Simulation summary

According to r2SCAN+rVV10, an adatom of Sb on free-standing monolayer h-BN has an equilibrium charge state at midgap of 0.00 e.
At the rev-vdW-DF2 level, vanadium on W's site in free-standing monolayer 2H-WS<sub>2</sub> shows an equilibrium charge state at midgap of -1 e.
According to rev-vdW-DF2, substitutional defect Nb_Zr in an unsupported 1T-ZrS<sub>2</sub> sheet one monolayer thick has an equilibrium charge state at midgap of 1 e.
At the rev-vdW-DF2 level, an adatom of O on free-standing monolayer 2H-MoSe2 shows an equilibrium charge state at midgap of 0.00 e.
At the HSE level, the cross-layer P_SeV_Se complex in suspended monolayer 2H-WSe<sub>2</sub> shows an equilibrium charge state at midgap of -1 e, a most positive stable charge state of 1 e and a lowest accessible stable charge state q of -1 e.
According to HSE, an adatom of Se on free-standing monolayer 1T-ZrSe2 has an equilibrium charge state at midgap of 0.00 e and an only stable charge state of 0.00 e.
According to HSE, intralayer Cr interstitial in free-standing monolayer 2H-MoS<sub>2</sub> has an equilibrium charge state at midgap of 0.00 e, a most positive stable charge state of 1 e and a lowest accessible stable charge state q of -1 e.
At the HSE level, an adatom of Na on free-standing monolayer 1T-HfS2 shows an equilibrium charge state at midgap of 1 e, a most positive stable charge state of 1 e and a lowest accessible stable charge state q of 0.00 e.
At the r2SCAN+rVV10 level, Sn on Se's site in free-standing monolayer 1T-PtSe2 shows an equilibrium charge state at midgap of 0.00 e.
According to r2SCAN+rVV10, V_S in free-standing monolayer GeS (puckered) has an equilibrium charge state at midgap of 0.00 e.
At the r2SCAN+rVV10 level, an adatom of O on free-standing monolayer SnS (puckered) shows an equilibrium charge state at midgap of 0.00 e.
At the r2SCAN+rVV10 level, an adatom of Ni on free-standing monolayer InSe shows an equilibrium charge state at midgap of 1 e.